{"compound": "elemental silicon-I", "system": "Sb-C pair (Sb_Si–Cᵢ), net spin 0 μB at charge +1 and 1 μB at charge 0", "method": "DD-r2SCAN", "remark": "such barriers missed their lab check, and real ones can be far lower", "Marcus barrier for hole capture in charge state 0 [eV]": 0.34}